Calculated properties

When a C atom (bonded to 2 H, O and C; one of 3 alike) of intact adsorbed (3-aminopropyl)triethoxysilane on hydroxylated m-ZrO$_{2}$(-111) at a bridging OH coverage of 4.5 nm⁻² (coverage = 0.75/nm2) is calculated with PBEsol ΔSCF on r2SCAN+rVV10 geometries (remark: its lab check passed, but had no case like this; a bond of the surface opens), the core-level C 1s binding energy (from the vacuum level of the adsorbate-free surface, calibrated to one measured line) is 291.60 eV.
When a C atom (bonded to H and 2 C, and to Mo of the surface; one of 2 alike) of intact adsorbed MgCp2 on bare Mo(110) (coverage 0.89 per nm²) is calculated with r2SCAN ΔSCF on r2SCAN+rVV10 geometries (remark: its lab check passed, but had no case like this; partly dissociated, with a bond stretched by over 18%), the core-level C 1s binding energy (from the Fermi level, calibrated to one measured line) is 284.07 eV.
When a C atom (in C2H5; bonded to 2 H and C, and to Si of the surface) of reacted GaEt3 (split into C4H10Ga (on Ge) and C2H5 (on Si)) on Si$_{0.5}$Ge$_{0.5}$(100)-p(2×2) (clean, asymmetric-dimer model) (coverage = 0.82/nm2) is calculated with r2SCAN ΔSCF on r2SCAN+rVV10 geometries (remark: its lab check passed, but had no case like this; one random arrangement of the alloy; other products may be lower), the core-level C 1s binding energy (from the vacuum level of the adsorbate-free surface, calibrated to one measured line) is 288.86 eV.
We ran HSE06 ΔSCF on r2SCAN+rVV10 geometries on a C atom (in C6H17HfN2O; bonded to 2 H, N and C; C-N 1.49 Å, C-C 1.52 Å) of the adsorbed product of the step O-Hf(NEtMe)3* + H2O → O-Hf(NEtMe)2(OH)* + HNEtMe (earlier: Hf(NEtMe)4 binds at O-H and loses NEtMe as HNEtMe) on amorphous InGaZnO4 with 6.9 OH per nm² (coverage 0.86 per nm²) (remark: its lab check passed, but had no case like this; one small patch, and a learned potential made the glass; the surface is metastable, as it has a lower form; the product may have lower forms) and found that its core-level C 1s binding energy (from the vacuum level of the adsorbate-free surface, calibrated to one measured line) is 290.21 eV.
When a C atom (bonded to 3 H and C; one of 3 alike) of intact adsorbed Y(EtCp)3 on SiO$_{2}$(101) (α-cristobalite, single SiOH: 4.9 nm⁻²) (coverage = 0.61/nm2) is calculated with HSE06 ΔSCF on r2SCAN+rVV10 geometries (remark: its lab check passed, but had no case like this), the core-level C 1s binding energy (from the vacuum level of the adsorbate-free surface, calibrated to one measured line) is 289.90 eV.
When a C atom (in C2H5Ga; bonded to 3 H and C) of the adsorbed product of the step O-H* + O-GaEt2* → (O)2GaEt* + C2H6 (earlier: GaEt3 binds at O-H and loses Et as C2H6) on hydroxylated β-Ga$_{2}$O$_{3}$(010) at a terminal OH coverage of 5.8 nm⁻² and a bridging OH coverage of 5.8 nm⁻² (coverage = 0.73/nm2) is calculated with PBEsol ΔSCF on r2SCAN+rVV10 geometries (remark: its lab check passed, but had no case like this; the product may have lower forms), the core-level C 1s binding energy (from the vacuum level of the adsorbate-free surface, calibrated to one measured line) is 289.36 eV.
When a C atom (bonded to O and Mo; one of 6 alike) of intact adsorbed Mo(CO)6 on hydroxyl-terminated monoclinic HfO$_{2}$ (-111) (terminal OH: 2.3 nm⁻², bridging OH: 2.3 nm⁻², H$_{2}$O: 2.3 nm⁻²) (coverage = 0.76/nm2) is calculated with PBEsol ΔSCF on r2SCAN+rVV10 geometries (remark: its lab check passed, but had no case like this; less sure, as electrons probably drifted into a level that the hole pulls down), the core-level C 1s binding energy (from the vacuum level of the adsorbate-free surface, calibrated to one measured line) is 292.87 eV.
We ran HSE06 ΔSCF on r2SCAN+rVV10 geometries on a C atom (in a molecule with no bond to the surface; bonded to H, 2 C and Ru; one of 5 alike) of intact adsorbed (2,4-dimethylpentadienyl)(ethylcyclopentadienyl)ruthenium on β-Si$_{3}$N$_{4}$(0001) termination carrying 6.0 NH$_{2}$ + 6.0 NH per nm² (coverage = 0.67/nm2) (remark: its lab check passed, but had no case like this) and found that its core-level C 1s binding energy (from the vacuum level of the adsorbate-free surface, calibrated to one measured line) is 289.41 eV.
When a C atom (bonded to 2 O and C, and to C of the surface) of intact adsorbed acetic acid on bare 4H-SiC(11-20) (coverage = 0.93/nm2) is calculated with PBEsol ΔSCF on r2SCAN+rVV10 geometries (remark: at best metastable, as a reacted form is lower), the core-level C 1s binding energy (from the vacuum level of the adsorbate-free surface, calibrated to one measured line) is 293.47 eV and the core-level C 1s binding-energy shift (relative to the substrate's own line) is 5.37 eV.
We ran r2SCAN ΔSCF on r2SCAN+rVV10 geometries on a C atom (in C3NiO3; bonded to O and Ni; one of 3 alike) of the adsorbed product of the step Ni(CO)4 → Ni(CO)3* + CO on hydroxylated α-Al2O3(0001), with 15.3 bridging OH per nm² (coverage 0.73 per nm²) (remark: its lab check passed, but had no case like this; the product may have lower forms; less sure, as electrons probably drifted into a level that the hole pulls down) and found that its core-level C 1s binding energy (from the vacuum level of the adsorbate-free surface, calibrated to one measured line) is 291.81 eV.
When a C atom (in C6H18N3Ti; bonded to 3 H and N; C-N 1.44 Å; one of 5 alike) of the adsorbed product of the step Ti(NMe2)4 → Ti(NMe2)3* + NMe2* on p(2×2) asymmetric-dimer reconstruction of clean Si(100) (coverage = 0.85/nm2) is calculated with PBEsol ΔSCF on r2SCAN+rVV10 geometries (remark: its lab check passed, but had no case like this; the product may have lower forms), the core-level C 1s binding energy (from the vacuum level of the adsorbate-free surface, calibrated to one measured line) is 290.92 eV.
When a C atom (in C2H6N; bonded to 3 H and N; one of 2 alike) of the adsorbed product of the step Ti(NMe2)4 → Ti(NMe2)3* + NMe2* on p(2×2) asymmetric-dimer reconstruction of clean Ge(100) (coverage = 0.78/nm2) is calculated with HSE06 ΔSCF on r2SCAN+rVV10 geometries (remark: its lab check passed, but had no case like this; the product may have lower forms), the core-level C 1s binding energy (from the vacuum level of the adsorbate-free surface, calibrated to one measured line) is 289.95 eV.
We ran PBEsol ΔSCF on r2SCAN+rVV10 geometries on a C atom (bonded to 2 H and 2 C; one of 2 alike) of intact adsorbed BuNH2 on hydroxylated anatase TiO2(001), with 4.7 terminal OH per nm² (coverage 0.78 per nm²) (remark: the real surface's full reconstruction is left out; at best metastable, as a reacted form is lower) and found that its core-level C 1s binding energy (from the vacuum level of the adsorbate-free surface, calibrated to one measured line) is 290.45 eV.
We ran r2SCAN ΔSCF on r2SCAN+rVV10 geometries on a C atom (bonded to 3 H, and to 2 Co of the surface) of intact adsorbed AlMe2Cl on bare Co(0001) (coverage 1.19 per nm²) (remark: its lab check passed, but had no case like this; partly dissociated, with a bond stretched by over 18%; at best metastable, as a reacted form is lower) and found that its core-level C 1s binding energy (from the Fermi level, calibrated to one measured line) is 283.97 eV.
We ran r2SCAN ΔSCF on r2SCAN+rVV10 geometries on a C atom (bonded to H and 2 C) of intact adsorbed acetylacetone (enol) on fluorinated ZnO(10-10) surface of wurtzite, 11.9 F per nm² (coverage = 0.75/nm2) (remark: its lab check passed, but had no case like this; the surface is metastable, as it has a lower form; at best metastable, as a reacted form is lower; a bond of the surface opens) and found that its core-level C 1s binding energy (from the vacuum level of the adsorbate-free surface, calibrated to one measured line) is 291.23 eV.
When a C atom (bonded to 3 H and C; C-C 1.57 Å) of intact adsorbed ZnEt2 on AlN(0001) slab with three F adatoms per four first-layer Al atoms (coverage = 1.00/nm2) is calculated with PBEsol ΔSCF on r2SCAN+rVV10 geometries (remark: its lab check passed, but had no case like this; the slab has an unscreened polarization field; the slab's own field lowers the top's lines by roughly 0.55 eV against the substrate's; at best metastable, as a reacted form is lower; a bond of the surface opens), the core-level C 1s binding energy (from the vacuum level of the adsorbate-free surface, calibrated to one measured line) is 291.11 eV.
We ran r2SCAN ΔSCF on a C atom (bonded to 5 Ti at 2.02 to 2.09 Å and 1 Al at 2.07 Å; bonded to the added Al; 2.1 Å into the electrode from the electrode's outer plane) at Al on Ti's site (in the electrode's outer plane) in a stack of Ti$_{3}$AlC(001)/monoclinic HfO$_{2}$(001)/Ti$_{3}$AlC(001) (remark: atoms' shifts narrowly missed their lab check; one small model of the interface; the stack's own moments are left out) and found that its core-level C 1s binding energy (from the Fermi level, calibrated to one measured line) is 282.02 eV and its core-level C 1s binding-energy shift (relative to the mean line inside the electrode without the defect) is 0.04 eV.
When a C atom (in C12H30N4W; bonded to 3 H and N; one of 4 alike) of reacted W(NtBu)2(NMe2)2 (split into C10H24N3W (on N and Ta) and C2H6N (on Ta)) on distorted form of the adsorbate-free c-TaN(100) surface (coverage = 0.65/nm2) is calculated with PBEsol ΔSCF on r2SCAN+rVV10 geometries (remark: its lab check passed, but had no case like this; the thin slab distorts; the surface is metastable, as it has a lower form; the slab is probably too thin, so it may be 0.4 eV off; other products may be lower), the core-level C 1s binding energy (from the Fermi level, calibrated to one measured line) is 285.73 eV.
When a C atom (bonded to 3 H and N; C-N 1.45 Å; one of 4 alike) of intact adsorbed Sn(NMe2)4 on bare (001) surface of C54-TiSi$_{2}$ (coverage = 0.64/nm2) is calculated with PBEsol ΔSCF on r2SCAN+rVV10 geometries (remark: its lab check passed, but had no case like this; the thin slab distorts; the surface is metastable, as it has a lower form; partly dissociated, with a bond stretched by over 18%; at best metastable, as a reacted form is lower; the hole is probably overscreened in this small cell; a charge-transfer final state, so the main line may lie higher), the core-level C 1s binding energy (from the Fermi level, calibrated to one measured line) is 285.80 eV.
We ran HSE06 ΔSCF on r2SCAN+rVV10 geometries on a C atom (bonded to O and 2 C) of intact adsorbed hexafluoroacetylacetone (enol) on clean Cu$_{2}$O(111) (coverage = 0.81/nm2) (remark: its lab check passed, but had no case like this; another termination may be more stable; the surface is metastable, as it has a lower form; includes a rearrangement of the slab; at best metastable, as a reacted form is lower; less sure, as electrons probably drifted into a level that the hole pulls down) and found that its core-level C 1s binding energy (from the vacuum level of the adsorbate-free surface, calibrated to one measured line) is 291.99 eV.
When a C atom (in C9H24N3Zr; bonded to 2 H, N and C; C-N 1.47 Å, C-C 1.52 Å) of the adsorbed product of the step Zr(NEtMe)4 → Zr(NEtMe)3* + NEtMe* on bare TiN(100) (coverage 0.86 per nm²) is calculated with PBEsol ΔSCF on r2SCAN+rVV10 geometries (remark: its lab check passed, but had no case like this; the product may have lower forms; the hole is probably overscreened in this small cell), the core-level C 1s binding energy (from the Fermi level, calibrated to one measured line) is 286.69 eV.
We ran RPBE ΔSCF on r2SCAN+rVV10 geometries on a C atom (bonded to 3 H and Si; one of 2 alike) of intact adsorbed SiMe2(NMe2)2 on clean Ta(110) (coverage = 0.81/nm2) (remark: its lab check passed, but had no case like this; at best metastable, as a reacted form is lower) and found that its core-level C 1s binding energy (from the Fermi level, calibrated to one measured line) is 284.67 eV.
We ran PBEsol ΔSCF on r2SCAN+rVV10 geometries on a C atom (in C2H6N; bonded to 3 H and N; one of 2 alike) of the adsorbed product of the step SiMe3(NMe2) → SiMe3* + NMe2* on clean InAs(110) (coverage = 0.64/nm2) (remark: its lab check passed, but had no case like this; the product may have lower forms) and found that its core-level C 1s binding energy (from the vacuum level of the adsorbate-free surface, calibrated to one measured line) is 289.52 eV.